Computed values

| crystal | symmetry | case | theory | remark | result |
|---|---|---|---|---|---|
| Zr3Ge3N8 | C2 | - | PET-MAD-S 1.6 (machine-learned potential) | - | lowest optical-branch frequency at the BZ center (negative for an imaginary mode) 53.71 cm⁻¹ |
| silver chromium oxide (AgCrO$_{2}$) | C2/m | (010)-plane biaxial strain: -1.5% | PBEsol | - | maximum atom-resolved spin moment 2.636 Bohr magnetons; strain energy 6.136 meV per atom; average in-plane stress (tensile positive) -5.531 GPa |
| hafnium titanium carbide (HfTi$_{2}$C$_{3}$) | C2/m | - | SevenNet-l3i5 (machine-learned potential) | - | isotropic shear modulus μ (Hill approximation) 172.6 GPa; aggregate Young's modulus Y (VRH) 416.7 GPa |
| rock-salt AlP | Fm-3m | - | PET-OMAD-S (machine-learned potential) | - | volume per atom 15.9 Å^3/atom |
| In10GaGe | C2 | - | AM05 | - | mean density of states in a window of roughly ±0.4 eV centred on E$_{F}$ 0.438 states/eV per atom |
| intermetallic Au$_{4}$In$_{7}$Bi | Amm2 | - | optB88-vdW | - | mean density of states in a window of roughly ±0.4 eV centred on E$_{F}$ 0.356 states/eV per atom |
| niobium molybdenum silicide (NbMoSi$_{4}$) | Cmmm | - | PET-OMat-S (machine-learned potential) | without LO-TO splitting | ω$_{max}$(Γ) 378 cm⁻¹ |
| intermetallic AlLi | P$\bar{6}$m2 | at the lattice parameters of AlZn | PBE+D3 | - | mean density of states in a window of roughly ±0.2 eV centred on E$_{F}$ 0.265 states/eV per atom; average Fermi velocity 9.303 10⁵ m/s |